First-principles data

F atom loss from gaseous VO$_2$F to form VO$_2$ | r2SCAN-D4//ωB97X-D3(BJ) (remark: not checked against measurements) | bond dissociation energy at 0 K 5.87 eV
gas-phase dissociation SiMe2(NH2)2 → SiMe2(NH2) + NH2 | PBE0-D3(BJ)//ωB97X-D3(BJ) (remark: not checked against measurements) | bond dissociation energy at 0 K 4.47 eV
gas-phase dissociation Se(OH)(OEt) → Se(OEt) + OH | ωB97M-V//ωB97X-D3(BJ) (remark: not checked against measurements) | bond dissociation energy at 0 K 2.84 eV
gas-phase dissociation AlMe2(SiMe3) → AlMe2 + SiMe3 | PBE0-D3(BJ)//ωB97X-D3(BJ) (remark: not checked against measurements) | bond dissociation energy at 0 K 2.82 eV
Cl atom loss from gaseous SO$_2$Cl$_2$ to form SO$_2$Cl | B2GP-PLYP-D3(BJ)//ωB97X-D3(BJ) (remark: not checked against measurements) | bond dissociation energy at 0 K 2.44 eV
gas-phase dissociation Zn(OH)(iPr-amd) → Zn(iPr-amd) + OH, iPr-amd: N,N'-diisopropylacetamidinato | B2GP-PLYP-D3(BJ)//ωB97X-D3(BJ) (remark: not checked against measurements) | bond dissociation energy at 0 K 4.28 eV
the gas-phase dissociation TeH(SiH3) → TeH + SiH3 | PBE0-D3(BJ)//ωB97X-D3(BJ) (remark: not checked against measurements) | bond dissociation energy at 0 K 2.63 eV
gas-phase dissociation AlMe2(OEt) → AlMe(OEt) + CH3 | ωB97M-V//ωB97X-D3(BJ) (remark: not checked against measurements) | bond dissociation energy at 0 K 3.63 eV